Computed values

According to transition-state theory on HSE06-D3(BJ)//r²SCAN+rVV10, the reaction N-H* + SiH3(NSi2H6) → N-SiH2(NSi2H6)* + H2 on non-crystalline Si3N4 with 4.3 surface NH2 and 4.3 surface NH per square nanometer (supercell area 1.16 nm², p_gas = 10 Pa) (remark: r2SCAN+rVV10 missed its lab check on sticking probabilities; a lower path may exist; an unconfirmed saddle; its edge-sharing tetrahedra may be unusually reactive; one patch of a glass that a learned potential made; the slab has a lower form; with estimated vibrations) has a base-10 logarithm of the per-site net rate in s⁻¹ at 150 °C, assuming no competing reactions of -2.6, a base-10 logarithm of the per-site net rate in s⁻¹ at 250 °C, assuming no competing reactions of -2.3, a base-10 logarithm of the per-site net rate in s⁻¹ at 350 °C, assuming no competing reactions of -2.2 and a base-10 logarithm of the per-site net rate in s⁻¹ at 450 °C, assuming no competing reactions of -2.0.

At the transition-state theory on r²SCAN+rVV10 level, the reaction HfCl4 → HfCl3* + Cl* at a full inhibitor layer of acetic acid (bound by AcOH → C2H3O2* + ½ H2; 7.4 per nm²) on clean (110) surface of tungsten (supercell area 1.48 nm², p_gas = 10 Pa) (remark: not checked against measurements; from a constrained structure, not a true saddle; the inhibitors move aside, over an unknown barrier; the product can fall back, so it assumes a further step that takes 1 s; the top may be a constrained point on the way into the layer; with estimated vibrations) shows a base-10 logarithm of the per-site net rate in s⁻¹ at 150 °C, assuming no competing reactions of -17.5, a base-10 logarithm of the per-site net rate in s⁻¹ at 250 °C, assuming no competing reactions of -16.8 and a base-10 logarithm of the per-site net rate in s⁻¹ at 350 °C, assuming no competing reactions of -16.3.

According to transition-state theory on r²SCAN+rVV10, the reaction Mo(CO)6 → Mo(CO)5* + CO at a full inhibitor layer of methanesulfonic acid (bound by MeSO3H + OH* → CH3SO3* + H2O; 3.4 per nm²) on amorphous SiO2 with 4.1 OH/nm² (supercell area 1.45 nm², p_gas = 10 Pa) (remark: not checked against measurements; one patch of a glass that a learned potential made; the slab has a lower form; with estimated vibrations) has a base-10 logarithm of the per-site net rate in s⁻¹ at 150 °C, assuming no competing reactions of -17.9, a base-10 logarithm of the per-site net rate in s⁻¹ at 250 °C, assuming no competing reactions of -14.6 and a base-10 logarithm of the per-site net rate in s⁻¹ at 350 °C, assuming no competing reactions of -12.3.

According to transition-state theory on HSE06-D3(BJ)//r²SCAN+rVV10, the reaction Mo(CO)6 → Mo(CO)5* + CO at a full inhibitor layer of benzenethiol (bound by PhSH + OH* → C6H5S* + H2O; 2.7 per nm²) on amorphous Al2O3 with 7.2 OH/nm² (supercell area 1.11 nm², p_gas = 10 Pa) (remark: not checked against measurements; an unconfirmed saddle; one patch of a glass that a learned potential made; the slab has a lower form; with estimated vibrations) has a base-10 logarithm of the per-site net rate in s⁻¹ at 150 °C, assuming no competing reactions of -22.2, a base-10 logarithm of the per-site net rate in s⁻¹ at 250 °C, assuming no competing reactions of -18.0 and a base-10 logarithm of the per-site net rate in s⁻¹ at 350 °C, assuming no competing reactions of -15.2.

At the transition-state theory on rev-vdW-DF2//r²SCAN+rVV10 level, the reaction [C12H28NSi]* + HfCl4 → Cl* + [C12H28NSi]HfCl3* at a full inhibitor layer of (dimethylamino)dimethyl(octyl)silane (bound by SiMe2(nOct)(NMe2) → SiC12H28N* + ½ H2; 1.3 per nm²) on clean (111) surface of copper (supercell area 1.48 nm², p_gas = 10 Pa) (remark: not checked against measurements; the product can fall back, so it assumes a further step that takes 1 s; with estimated vibrations) shows a base-10 logarithm of the per-site net rate in s⁻¹ at 150 °C, assuming no competing reactions of -19.1, a base-10 logarithm of the per-site net rate in s⁻¹ at 250 °C, assuming no competing reactions of -17.7 and a base-10 logarithm of the per-site net rate in s⁻¹ at 350 °C, assuming no competing reactions of -16.8.

According to transition-state theory on r²SCAN+rVV10, the reaction InCp → In* + C5H5* (InCp = (cyclopentadienyl)indium) on clean (110) surface of molybdenum (supercell area 1.12 nm², p_gas = 10 Pa) (remark: this method missed its lab check on sticking probabilities; a higher saddle may lie on the way; the adsorbed molecule has a nearly broken bond) has a base-10 logarithm of the per-site net rate in s⁻¹ at 150 °C, assuming no competing reactions of 4.3, a base-10 logarithm of the per-site net rate in s⁻¹ at 250 °C, assuming no competing reactions of 4.2, a base-10 logarithm of the per-site net rate in s⁻¹ at 350 °C, assuming no competing reactions of 4.2 and a base-10 logarithm of the per-site net rate in s⁻¹ at 450 °C, assuming no competing reactions of 4.2.

According to transition-state theory on r²SCAN+rVV10, the reaction O-H* + EtI → O-C2H5* + HI (EtI = iodoethane) on amorphous HfO2 with 6.7 OH per nm² (1.19 nm² cell, gas at 10 Pa) (remark: this method missed its lab check on sticking probabilities; one patch of a glass that a learned potential made; the saddle may be that of another motion) has a base-10 logarithm of the per-site net rate in s⁻¹ at 150 °C, assuming no competing reactions of -3.8, a base-10 logarithm of the per-site net rate in s⁻¹ at 250 °C, assuming no competing reactions of -3.1, a base-10 logarithm of the per-site net rate in s⁻¹ at 350 °C, assuming no competing reactions of -2.6 and a base-10 logarithm of the per-site net rate in s⁻¹ at 450 °C, assuming no competing reactions of -2.3.

At the transition-state theory on rev-vdW-DF2//r²SCAN+rVV10 level, the reaction C4H7O2* → C4H7O* + O* at a full inhibitor layer of butanoic acid (bound by nPrCOOH → C4H7O2* + ½ H2; 6.3 per nm²) on clean (0001) surface of ruthenium (A = 1.57 nm² per cell) (remark: r2SCAN+rVV10 missed its lab check on layers' densities and losses; faster ways of decomposing weren't searched; the product can fall back, so it assumes a further step that takes 1 s; the products may lie far above their lowest places) shows a base-10 logarithm of the per-site net rate in s⁻¹ at 150 °C, assuming no competing reactions of -11.5, a base-10 logarithm of the per-site net rate in s⁻¹ at 250 °C, assuming no competing reactions of -9.3, a base-10 logarithm of the per-site net rate in s⁻¹ at 350 °C, assuming no competing reactions of -7.8 and a base-10 logarithm of the per-site net rate in s⁻¹ at 450 °C, assuming no competing reactions of -6.7.